{"compound": "Al3 As1 In1 Sb3", "space_group": "P1", "method": "PET-OMat-S (machine-learned potential)", "mixing energy relative to InAl₃Sb₄ and InAl₃As₄ in the Cm structure [meV atom⁻¹]": 14.71}